Relaxed structures from a DFT study of an O vacancy near the interface of amorphous Al2O3 on monolayer MoS2

They can include metastable forms and reference structures, such as a clean host or a free molecule. Learned potentials proposed many of the starting structures, and made any amorphous part.

A periodic cell (Al60H8Mo16O93S32, charge +2), relaxed in r2SCAN+rVV10:
209
Lattice="12.6898 0 0 0 10.9897 0 0 0 19.6064" pbc="T T T"
S 1.874 0.185 1.537
S 5.037 0.177 1.498
S 8.207 0.175 1.503
S 11.364 0.191 1.534
S 0.254 2.943 1.548
S 3.458 2.949 1.504
S 6.622 2.931 1.49
S 9.793 2.922 1.502
S 1.862 5.688 1.51
S 5.032 5.68 1.501
S 8.204 5.672 1.496
S 11.376 5.683 1.504
S 0.272 8.427 1.524
S 3.452 8.426 1.51
S 6.617 8.416 1.502
S 9.791 8.431 1.5
Mo 1.877 2.031 3.065
Mo 5.042 2.016 3.052
Mo 8.202 2.015 3.055
Mo 11.366 2.017 3.087
Mo 0.275 4.781 3.072
Mo 3.453 4.773 3.067
Mo 6.614 4.756 3.056
Mo 9.793 4.755 3.054
Mo 1.865 7.517 3.071
Mo 5.037 7.505 3.068
Mo 8.207 7.509 3.052
Mo 11.367 7.511 3.065
Mo 6.619 10.249 3.058
Mo 0.266 10.262 3.08
Mo 3.462 10.254 3.069
Mo 9.786 10.252 3.073
S 1.865 0.194 4.609
S 5.043 0.186 4.618
S 8.194 0.183 4.617
S 11.366 0.185 4.64
S 0.294 2.939 4.615
S 3.466 2.94 4.614
S 6.617 2.927 4.616
S 9.774 2.933 4.625
S 1.864 5.69 4.629
S 5.04 5.677 4.627
S 8.204 5.674 4.6
S 11.364 5.677 4.618
S 0.265 8.424 4.629
S 3.453 8.428 4.631
S 6.625 8.421 4.621
S 9.781 8.416 4.624
H 2.401 10.49 6.695
H 8.831 6.153 6.768
H 9.179 0.327 7.019
O 11.665 3.059 7.157
H 3.345 1.773 7.383
O 2.386 2.084 7.499
O 9.547 0.942 7.659
O 4.964 1.681 7.729
O 8.88 6.313 7.729
O 2.465 10.503 7.664
O 11.926 6.136 7.8
O 12.421 0.195 7.92
Al 11.222 1.596 7.944
O 6.922 4.16 7.874
O 4.137 4.388 7.908
O 10.747 8.669 7.927
O 1.328 4.869 7.958
O 2.97 7.126 7.992
Al 12.269 4.369 8.067
O 0.971 8.503 8.143
Al 1.042 6.68 8.235
Al 5.537 3.245 8.307
Al 2.546 3.674 8.275
Al 10.463 7.037 8.315
Al 1.37 0.847 8.42
O 5.882 6.745 8.42
Al 2.861 8.893 8.437
O 4.789 9.519 8.435
Al 12.177 9.465 8.367
Al 7.371 5.658 8.527
Al 4.248 6.038 8.492
Al 5.463 0.263 8.626
O 7.115 0.714 9.154
Al 5.972 8.379 9.159
O 7.572 8.857 9.347
Al 8.885 1.195 9.4
O 0.538 2.208 9.353
O 10.537 1.996 9.535
O 11.9 4.303 9.808
O 2.143 0.463 10.025
O 2.863 3.37 9.985
O 0.632 6.76 10.025
O 10.39 6.596 10.065
O 5.537 3.282 10.165
O 12.281 9.467 10.219
O 4.954 0.589 10.315
O 7.755 5.708 10.265
O 3.955 5.885 10.283
O 2.684 8.591 10.297
O 9.564 10.74 10.322
Al 11.741 2.679 10.647
Al 11.936 5.832 10.595
Al 1.77 2.196 10.664
O 8.132 2.233 10.696
Al 0.931 8.375 10.723
Al 8.206 9.699 10.703
Al 6.376 1.681 10.793
O 5.338 8.255 10.844
Al 4.104 4.184 11.011
Al 3.495 0.213 11.106
Al 11.124 10.478 11.118
Al 3.814 7.428 11.197
Al 9.002 6.677 11.277
O 11.974 0.935 11.59
O 8.966 8.408 11.636
Al 6.87 5.113 11.691
O 0.551 2.889 11.836
O 7.062 10.501 11.859
O 10.516 3.508 11.973
O 2.793 1.515 12.135
Al 8.919 2.763 12.147
Al 5.734 9.403 12.163
O 12.525 5.434 12.279
O 5.276 4.696 12.354
O 0.898 8.134 12.427
O 4.023 10.068 12.376
O 2.846 4.117 12.46
O 6.005 1.855 12.602
O 7.77 6.318 12.647
O 7.658 3.872 12.712
O 10.323 6.524 12.655
O 10.689 9.93 12.787
Al 0.475 1.322 12.931
O 3.844 7.005 12.928
Al 1.008 4.121 13.105
Al 9.996 8.291 13.073
O 8.924 1.304 13.155
Al 10.891 4.808 13.185
Al 0.535 6.769 13.348
O 6.154 8.41 13.51
Al 7.162 0.904 13.7
Al 3.133 2.391 13.696
Al 6.08 3.448 13.72
Al 3.518 5.35 13.655
O 1.33 10.822 13.683
Al 10.318 0.4 13.796
Al 3.079 10.422 13.828
O 1.393 2.58 14.133
Al 8.017 5.412 14.142
O 1.671 5.569 14.055
O 11.879 1.215 14.201
O 9.543 4.487 14.338
O 12.139 4.135 14.359
Al 4.752 7.723 14.446
O 4.218 3.643 14.471
O 3.698 0.905 14.612
O 12.125 6.924 14.726
O 9.243 8.261 14.66
O 6.471 4.922 14.801
O 6.889 2.28 14.854
O 3.582 9.107 14.903
O 6.923 10.557 14.857
Al 7.35 8.78 14.998
Al 0.296 10.654 15.155
O 9.638 0.128 15.348
O 3.902 6.123 15.324
O 11.634 9.587 15.286
Al 12.454 2.536 15.462
Al 12.551 5.373 15.819
O 8.272 6.234 15.809
O 5.915 7.993 15.784
Al 9.859 6.893 16.018
Al 9.771 4.048 16.073
Al 12.467 8.139 16.088
O 1.2 9.282 16.095
O 0.541 1.036 16.291
O 10.718 2.556 16.298
Al 4.253 4.114 16.267
Al 9.996 9.573 16.263
Al 4.057 1.066 16.359
O 10.831 5.421 16.448
Al 2.889 9.256 16.534
Al 6.925 2.445 16.638
O 3.273 2.592 16.646
O 0.524 3.837 16.557
O 8.185 9.324 16.623
Al 6.945 5.19 16.662
Al 2.698 6.447 16.703
O 0.929 6.667 16.656
Al 9.757 1.142 16.782
O 8.215 3.826 16.837
Al 7.014 10.711 16.781
O 5.685 0.999 16.89
O 10.804 8.036 16.921
O 5.763 3.776 17.005
O 8.072 1.167 17.247
O 2.994 10.886 17.236
Al 1.966 3.449 17.43
O 2.997 4.882 17.404
O 3.584 7.865 17.375
Al 5.515 7.796 17.456
O 10.459 10.773 17.671
Al 1.371 0.533 17.752
O 6.213 6.295 17.821
O 5.891 9.527 17.913
H 11.323 10.655 18.124
O 0.29 10.447 18.535
O 1.569 2.137 18.578
H 5.422 9.999 18.612
H 0.45 9.877 19.292
H 1.013 2.313 19.369

A periodic cell (Al60H8Mo16O93S32, charge +1, net moment 1 μB), relaxed in r2SCAN+rVV10:
209
Lattice="12.6898 0 0 0 10.9897 0 0 0 19.6064" pbc="T T T"
S 3.584 1.776 1.49
S 6.751 1.776 1.492
S 9.915 1.777 1.505
S 1.98 4.519 1.501
S 5.166 4.521 1.491
S 8.334 4.526 1.494
S 11.507 4.528 1.494
S 0.402 7.273 1.486
S 3.59 7.257 1.486
S 6.751 7.269 1.504
S 9.91 7.278 1.504
S 1.999 10.013 1.513
S 5.173 10.012 1.5
S 8.33 10.013 1.506
S 11.467 10.012 1.53
S 0.372 1.782 1.578
Mo 5.164 0.859 3.046
Mo 3.579 3.605 3.047
Mo 6.749 3.608 3.05
Mo 1.991 6.357 3.041
Mo 11.508 6.361 3.043
Mo 3.596 9.082 3.044
Mo 11.479 0.847 3.08
Mo 2.005 0.869 3.056
Mo 8.326 0.859 3.053
Mo 0.394 3.631 3.079
Mo 9.918 3.62 3.052
Mo 5.168 6.344 3.052
Mo 8.33 6.349 3.054
Mo 0.381 9.091 3.051
Mo 6.751 9.097 3.062
Mo 9.904 9.1 3.076
S 0.403 1.777 4.62
S 3.591 1.775 4.595
S 6.744 1.777 4.607
S 9.906 1.791 4.604
S 2.001 4.536 4.608
S 5.164 4.514 4.606
S 8.332 4.52 4.611
S 11.496 4.556 4.598
S 0.41 7.266 4.604
S 3.581 7.259 4.602
S 6.748 7.263 4.617
S 9.92 7.262 4.612
S 1.99 9.999 4.564
S 5.162 10.018 4.607
S 8.323 10.023 4.625
S 11.501 10.007 4.627
H 2.172 10.684 6.528
H 8.471 6.9 6.755
H 8.944 1.491 6.922
H 3.269 2.243 7.304
O 11.483 3.413 7.275
O 2.309 2.563 7.388
O 2.357 10.876 7.47
O 11.761 6.477 7.731
O 8.631 6.851 7.712
O 9.421 1.467 7.757
O 4.813 2.073 7.806
O 10.638 9.067 7.755
O 12.356 0.566 7.869
Al 11.162 1.924 8.023
O 6.802 4.551 7.977
O 4.015 4.831 8.027
O 1.178 5.27 8.045
Al 12.116 4.743 8.13
Al 1.334 1.272 8.246
Al 10.327 7.448 8.194
O 2.836 7.558 8.155
O 0.835 8.883 8.151
Al 2.409 4.074 8.333
Al 0.836 7.054 8.251
Al 12.038 9.842 8.303
Al 5.396 3.642 8.359
Al 2.738 9.351 8.392
O 4.706 9.889 8.463
Al 7.247 6.057 8.61
O 5.743 7.138 8.612
Al 5.306 0.636 8.667
Al 4.071 6.453 8.704
O 6.952 1.089 9.139
O 0.523 2.657 9.259
Al 8.696 1.391 9.422
Al 5.704 8.727 9.409
O 2.251 0.947 9.746
O 10.692 1.888 9.778
O 11.645 4.638 9.862
O 10.216 7.117 9.912
O 2.805 3.735 10.019
O 0.328 7.179 10.011
O 5.422 3.574 10.199
O 2.488 9.443 10.231
O 12.103 9.849 10.174
O 9.398 10.905 10.169
O 7.69 6.165 10.334
O 4.915 0.731 10.44
O 7.046 9.286 10.361
O 3.649 6.249 10.466
Al 0.821 8.798 10.545
Al 1.771 2.461 10.587
O 8.093 2.487 10.728
Al 11.853 2.987 10.665
Al 11.629 6.197 10.698
Al 11.084 0.219 10.838
Al 6.253 2.025 10.822
O 4.837 8.527 10.927
Al 3.3 0.198 10.954
Al 4.055 4.531 11.057
Al 8.352 10.051 11.232
Al 9.065 7.08 11.341
O 12.457 1.148 11.427
Al 3.369 7.754 11.512
O 0.632 3.242 11.794
Al 6.864 5.621 11.793
Al 5.786 9.782 11.891
O 9.355 8.756 11.955
O 2.648 1.636 12.093
O 10.608 3.437 12.069
O 10.407 6.205 12.119
O 1.554 8.101 12.132
O 7.151 0.027 12.189
Al 8.862 3.105 12.152
O 0.03 5.662 12.217
O 5.285 5.097 12.371
O 4.031 10.339 12.396
O 2.969 4.277 12.539
O 5.9 2.272 12.613
O 10.435 10.877 12.565
O 7.677 4.294 12.69
O 7.851 6.764 12.739
Al 0.743 1.582 12.84
Al 1.123 4.361 13.078
Al 10.997 4.872 13.105
Al 0.764 6.938 13.198
O 3.894 7.234 13.181
O 8.795 1.856 13.386
O 6.226 8.879 13.353
Al 10.338 9.3 13.372
Al 3.263 2.669 13.604
O 1.418 0.052 13.652
Al 7.052 1.216 13.691
Al 6.076 3.796 13.748
Al 10.302 1.116 13.807
Al 3.647 5.545 13.834
Al 3.156 10.79 13.815
O 12.007 1.538 14.069
O 1.513 2.821 14.119
Al 8.105 5.703 14.124
O 1.776 5.765 14.073
O 12.232 4.335 14.317
O 9.641 4.785 14.303
Al 4.836 8.285 14.26
O 11.822 9.566 14.42
O 4.32 3.874 14.512
O 12.236 7.082 14.505
O 3.783 1.234 14.613
O 9.284 8.691 14.679
O 6.546 5.256 14.793
O 6.797 2.586 14.869
Al 7.357 9.128 14.908
O 3.585 9.452 14.895
Al 0.222 10.897 14.932
O 6.924 10.894 14.928
O 9.944 0.333 15.339
Al 12.592 2.784 15.382
O 3.845 6.055 15.607
O 5.922 8.26 15.638
Al 12.668 5.589 15.7
O 8.382 6.544 15.774
Al 12.552 8.328 15.791
Al 9.969 7.186 15.887
Al 9.84 4.354 16.045
O 1.081 9.594 16.011
O 0.427 1.203 16.2
O 10.754 2.825 16.213
Al 4.05 1.392 16.381
Al 4.237 4.425 16.389
O 10.941 5.74 16.366
Al 9.816 9.837 16.373
O 0.598 4.079 16.523
O 0.96 6.939 16.532
Al 2.798 9.523 16.473
Al 6.939 2.759 16.628
Al 6.981 5.497 16.62
O 3.261 2.914 16.718
O 10.945 8.447 16.652
O 8.103 9.609 16.657
Al 6.951 0.037 16.79
Al 9.833 1.42 16.778
O 8.269 4.132 16.787
Al 2.69 6.634 16.867
O 5.676 1.332 16.96
O 5.807 4.098 17.028
O 2.932 0.173 17.144
O 8.122 1.444 17.137
Al 5.477 8.08 17.323
O 3.545 8.153 17.312
Al 1.947 3.723 17.576
O 10.418 0.013 17.717
Al 1.294 0.753 17.65
O 2.93 5.147 17.748
O 6.25 6.636 17.729
O 5.807 9.801 17.808
H 11.292 10.848 18.158
O 1.464 2.313 18.535
O 0.257 10.681 18.508
H 5.4 10.173 18.604
H 0.476 10.228 19.327
H 0.985 2.304 19.402

A periodic cell (Al60H8Mo16O93S32, charge +2), relaxed in r2SCAN+rVV10:
209
Lattice="12.6898 0 0 0 10.9897 0 0 0 19.6064" pbc="T T T"
S 3.552 1.784 1.479
S 6.721 1.783 1.487
S 9.88 1.782 1.503
S 1.946 4.527 1.489
S 5.134 4.529 1.482
S 8.299 4.53 1.488
S 11.47 4.531 1.486
S 0.365 7.28 1.468
S 3.557 7.267 1.475
S 6.716 7.277 1.496
S 9.873 7.287 1.492
S 1.972 10.02 1.497
S 5.14 10.02 1.491
S 8.297 10.023 1.5
S 11.431 10.026 1.515
S 0.335 1.792 1.556
Mo 1.964 0.875 3.041
Mo 5.132 0.867 3.039
Mo 3.546 3.614 3.039
Mo 6.714 3.613 3.047
Mo 1.958 6.368 3.029
Mo 5.13 6.353 3.047
Mo 8.298 6.357 3.049
Mo 11.472 6.367 3.032
Mo 0.351 9.104 3.032
Mo 3.558 9.093 3.037
Mo 8.294 0.865 3.056
Mo 11.455 0.861 3.074
Mo 0.362 3.634 3.068
Mo 9.886 3.622 3.052
Mo 6.719 9.107 3.058
Mo 9.874 9.109 3.07
S 0.373 1.788 4.616
S 3.553 1.78 4.585
S 6.707 1.783 4.609
S 9.873 1.793 4.617
S 1.964 4.548 4.601
S 5.127 4.522 4.606
S 8.297 4.527 4.611
S 11.465 4.56 4.598
S 0.371 7.278 4.591
S 3.542 7.269 4.599
S 6.713 7.27 4.613
S 9.89 7.27 4.606
S 1.95 10.007 4.55
S 5.125 10.026 4.605
S 8.292 10.027 4.627
S 11.474 10.016 4.618
H 2.224 10.669 6.487
H 8.396 7.025 6.773
H 9.32 2.178 7.23
H 3.356 2.363 7.276
O 2.367 2.654 7.312
O 11.478 3.512 7.351
O 2.472 10.923 7.396
O 10.61 9.134 7.542
O 8.596 6.929 7.717
O 12.472 0.627 7.783
O 4.806 2.126 7.758
O 11.763 6.622 7.769
O 0.868 8.958 7.899
O 9.65 1.719 8.012
O 6.79 4.593 7.968
Al 1.458 1.3 8.128
O 3.985 4.872 8.051
Al 12.115 4.908 8.084
O 1.176 5.397 8.081
Al 12.046 9.88 8.102
Al 10.295 7.574 8.167
Al 11.488 2.054 8.283
Al 5.374 3.692 8.345
Al 2.351 4.128 8.336
O 2.833 7.614 8.27
Al 0.866 7.209 8.356
Al 2.686 9.402 8.406
O 4.687 9.92 8.473
Al 5.251 0.671 8.634
Al 7.236 6.094 8.624
O 5.728 7.159 8.637
Al 4.053 6.479 8.764
O 6.913 1.085 9.053
O 0.564 2.716 9.133
Al 8.591 1.356 9.398
Al 5.67 8.758 9.417
O 2.322 1.012 9.655
O 11.677 4.818 9.836
O 10.17 7.206 9.883
O 11.935 9.81 9.889
O 2.741 3.78 10.029
O 11.124 1.801 10.102
O 0.335 7.46 10.103
O 5.396 3.589 10.183
O 2.432 9.572 10.242
O 9.404 10.985 10.17
O 7.696 6.163 10.347
O 4.896 0.799 10.406
O 7.022 9.3 10.379
Al 1.77 2.441 10.526
O 3.628 6.234 10.512
O 8.078 2.481 10.706
Al 11.777 3.306 10.732
Al 11.659 6.414 10.652
Al 11.197 0.125 10.845
Al 6.207 2.049 10.82
Al 0.729 9.253 10.826
Al 3.306 0.189 10.93
O 4.794 8.519 10.928
Al 4.037 4.521 11.06
Al 8.357 10.092 11.213
Al 9.068 7.12 11.344
Al 3.335 7.735 11.547
O 0.272 0.05 11.625
O 0.502 2.899 11.78
Al 6.867 5.611 11.805
Al 5.808 9.724 11.918
O 10.541 3.641 12.019
O 9.315 8.792 11.951
O 2.651 1.57 12.065
Al 8.849 3.105 12.14
O 10.546 6.426 12.143
O 7.149 0.009 12.206
O 0.098 5.532 12.162
O 1.586 8.134 12.226
O 5.281 5.07 12.376
O 4.104 10.355 12.386
O 2.951 4.173 12.517
O 10.467 10.85 12.536
O 5.907 2.265 12.61
O 7.673 4.278 12.705
O 7.891 6.739 12.743
Al 0.879 1.266 12.812
Al 1.106 4.2 13.06
Al 11.039 5.008 13.104
Al 0.818 6.846 13.159
O 3.895 7.171 13.196
O 8.851 1.85 13.365
O 6.243 8.806 13.367
Al 10.358 9.261 13.356
Al 3.3 2.597 13.595
Al 7.071 1.185 13.684
Al 10.337 1.059 13.799
Al 6.09 3.773 13.75
Al 3.635 5.478 13.832
Al 3.318 10.715 13.871
O 1.604 10.966 13.87
O 12.073 1.416 13.974
O 1.543 2.712 14.096
O 1.778 5.641 14.067
Al 8.106 5.709 14.15
O 12.238 4.244 14.258
O 9.682 4.872 14.288
Al 4.884 8.158 14.293
O 11.872 9.473 14.398
O 4.331 3.837 14.502
O 12.267 6.964 14.467
O 3.913 1.2 14.608
O 9.316 8.636 14.669
O 6.554 5.236 14.806
O 6.827 2.552 14.859
Al 7.389 9.077 14.909
O 3.684 9.368 14.938
O 6.954 10.85 14.921
Al 0.27 10.783 14.966
O 9.973 0.244 15.302
Al 12.635 2.684 15.3
O 3.872 6.014 15.602
Al 0.033 5.493 15.656
O 5.988 8.169 15.654
O 8.392 6.521 15.813
Al 12.584 8.222 15.763
Al 10.011 7.088 15.885
Al 9.881 4.288 16
O 10.765 2.739 16.104
O 1.093 9.491 16.075
O 0.396 1.124 16.198
Al 9.848 9.748 16.342
Al 4.103 1.34 16.382
Al 4.275 4.376 16.378
O 10.995 5.649 16.364
O 0.628 3.977 16.464
O 0.991 6.847 16.507
Al 2.827 9.454 16.477
Al 6.983 2.713 16.617
Al 7.012 5.458 16.639
O 10.981 8.359 16.632
Al 9.869 1.341 16.732
O 3.307 2.856 16.704
O 8.135 9.561 16.652
O 8.311 4.085 16.757
Al 6.993 10.979 16.78
Al 2.717 6.576 16.867
O 5.722 1.284 16.979
O 5.844 4.049 17.028
O 2.954 0.121 17.123
O 8.167 1.397 17.116
Al 5.512 8.021 17.333
O 3.572 8.09 17.336
Al 1.973 3.655 17.525
Al 1.309 0.693 17.624
O 2.947 5.081 17.737
O 10.451 10.929 17.681
O 6.268 6.575 17.773
O 5.839 9.75 17.8
H 11.323 10.786 18.13
O 1.499 2.257 18.511
H 5.369 10.159 18.537
O 0.266 10.682 18.547
H 0.972 2.269 19.342
H 0.522 10.086 19.253

A periodic cell (Al60H8Mo16O93S32, charge +2), relaxed in r2SCAN+rVV10:
209
Lattice="12.6898 0 0 0 10.9897 0 0 0 19.6064" pbc="T T T"
S 3.666 1.837 1.51
S 6.836 1.838 1.512
S 9.999 1.838 1.529
S 2.063 4.584 1.521
S 5.251 4.582 1.504
S 8.418 4.585 1.514
S 11.591 4.589 1.514
S 0.486 7.34 1.505
S 3.671 7.324 1.499
S 6.835 7.334 1.516
S 9.992 7.344 1.519
S 2.08 10.079 1.525
S 5.257 10.078 1.517
S 8.415 10.079 1.528
S 0.445 1.843 1.603
S 11.549 10.079 1.553
Mo 2.081 0.93 3.076
Mo 5.249 0.924 3.068
Mo 8.411 0.924 3.081
Mo 11.566 0.915 3.11
Mo 0.479 3.691 3.104
Mo 3.665 3.669 3.066
Mo 6.831 3.668 3.072
Mo 10.006 3.679 3.078
Mo 2.079 6.423 3.063
Mo 5.25 6.409 3.065
Mo 8.415 6.413 3.073
Mo 11.59 6.426 3.061
Mo 0.471 9.161 3.073
Mo 3.675 9.15 3.061
Mo 6.834 9.162 3.083
Mo 9.989 9.162 3.1
S 3.67 1.839 4.619
S 6.824 1.841 4.637
S 9.989 1.855 4.639
S 2.089 4.598 4.631
S 5.247 4.58 4.627
S 8.414 4.582 4.636
S 11.581 4.624 4.622
S 0.493 7.331 4.628
S 3.669 7.325 4.621
S 6.827 7.324 4.635
S 10.003 7.322 4.635
S 2.075 10.063 4.586
S 5.242 10.082 4.63
S 0.486 1.841 4.653
S 8.405 10.086 4.653
S 11.583 10.067 4.658
H 2.253 10.77 6.548
H 8.672 6.626 6.778
O 11.559 3.361 7.127
H 9.162 0.445 7.162
H 3.272 2.173 7.348
O 2.313 2.505 7.415
O 2.372 10.888 7.507
O 9.45 1.18 7.711
O 11.793 6.47 7.711
O 8.736 6.705 7.742
O 4.858 2.043 7.765
O 12.313 0.542 7.895
Al 11.1 1.924 7.949
O 6.822 4.512 7.922
O 1.218 5.239 7.884
O 10.635 9.025 7.926
Al 12.16 4.697 8.021
O 4.043 4.797 7.98
O 2.873 7.54 8.009
Al 0.912 7.035 8.138
O 0.867 8.887 8.202
Al 1.271 1.255 8.282
Al 5.427 3.609 8.344
Al 2.44 4.062 8.265
Al 10.357 7.381 8.295
Al 2.874 9.341 8.321
Al 12.051 9.835 8.379
O 4.768 9.868 8.361
O 5.767 7.091 8.516
Al 5.374 0.615 8.634
Al 7.264 6.01 8.582
Al 4.109 6.439 8.614
O 7.01 1.054 9.173
O 0.447 2.611 9.263
Al 5.857 8.719 9.255
Al 8.796 1.49 9.447
O 10.441 2.329 9.541
O 7.458 9.132 9.617
O 2.075 0.891 9.83
O 11.775 4.654 9.759
O 0.519 7.094 9.914
O 2.754 3.746 9.973
O 10.305 6.958 10.039
O 2.674 9.359 10.146
O 5.415 3.571 10.188
O 7.693 6.056 10.309
O 12.218 9.764 10.254
O 9.528 0.068 10.38
O 4.842 0.784 10.359
O 3.727 6.295 10.389
Al 0.982 8.736 10.411
Al 1.691 2.51 10.587
Al 11.688 3.022 10.613
Al 11.843 6.173 10.559
O 8.045 2.533 10.727
Al 6.278 1.967 10.809
Al 3.272 0.255 10.929
O 5.093 8.604 10.866
Al 8.244 9.98 10.887
Al 4.018 4.531 11.002
Al 11.104 10.81 11.162
Al 8.957 7.037 11.328
Al 3.503 7.853 11.399
O 12.02 1.257 11.514
Al 6.809 5.474 11.736
O 0.509 3.255 11.784
O 9.111 8.742 11.784
O 7.048 10.897 11.908
O 10.499 3.782 11.962
O 1.647 8.136 12.012
O 2.553 1.656 12.089
Al 8.882 3.069 12.15
Al 5.651 9.822 12.05
O 12.554 5.787 12.199
O 5.208 5.038 12.353
O 3.912 10.321 12.36
O 2.874 4.289 12.477
O 5.944 2.15 12.613
O 10.291 6.707 12.595
O 7.613 4.195 12.702
O 7.709 6.669 12.695
O 10.788 10.259 12.841
Al 0.527 1.629 12.855
O 8.937 1.591 13.135
Al 1.022 4.449 13.051
Al 10.881 5.084 13.147
Al 0.732 7.123 13.124
O 3.96 7.274 13.071
Al 10.313 8.498 13.178
O 6.203 8.873 13.393
Al 7.164 1.162 13.647
Al 3.11 2.673 13.587
O 1.257 0.06 13.651
Al 6.057 3.688 13.738
Al 3.642 5.568 13.668
Al 10.325 0.707 13.84
Al 3.014 10.75 13.79
O 1.737 5.901 13.912
O 1.367 2.897 14.103
Al 7.995 5.673 14.123
O 12.137 7.831 14.129
O 11.891 1.559 14.158
O 9.521 4.732 14.294
Al 4.84 8.217 14.296
O 4.267 3.812 14.439
O 12.163 4.531 14.355
O 3.627 1.212 14.57
O 9.27 8.477 14.629
O 6.929 2.533 14.832
O 6.452 5.175 14.791
Al 7.414 9.082 14.899
O 3.601 9.449 14.862
O 6.955 10.843 14.856
Al 0.281 0.026 15.135
O 11.577 10.055 15.349
O 9.595 0.488 15.384
Al 12.467 2.817 15.425
O 3.817 6.075 15.451
O 5.956 8.212 15.653
O 8.251 6.447 15.827
Al 12.424 8.499 15.84
Al 12.506 5.53 15.888
Al 9.712 4.374 16.031
Al 9.74 7.269 16.037
O 1.175 9.59 16.026
O 0.55 1.359 16.278
Al 4.018 1.388 16.308
O 10.702 2.902 16.283
Al 4.188 4.422 16.257
O 10.802 5.796 16.321
O 0.819 6.945 16.349
Al 10.012 9.948 16.325
Al 2.863 9.542 16.468
Al 6.881 2.696 16.615
O 3.216 2.909 16.647
O 0.489 4.07 16.608
Al 6.89 5.422 16.633
O 8.215 9.578 16.589
Al 2.611 6.655 16.667
Al 7.001 10.974 16.735
O 5.646 1.256 16.83
Al 9.711 1.508 16.809
O 8.186 4.076 16.834
O 10.845 8.348 16.825
O 5.71 4.021 16.979
O 2.984 0.176 17.182
O 3.522 8.106 17.249
O 8.022 1.433 17.279
Al 5.462 8.023 17.318
Al 1.937 3.726 17.523
O 2.859 5.191 17.582
O 10.429 0.151 17.724
Al 1.386 0.817 17.714
O 6.148 6.547 17.76
O 5.849 9.744 17.785
H 11.302 0.038 18.16
H 5.433 10.166 18.547
O 1.593 2.372 18.61
O 0.298 10.792 18.557
H 0.511 10.162 19.247
H 1.06 2.391 19.436
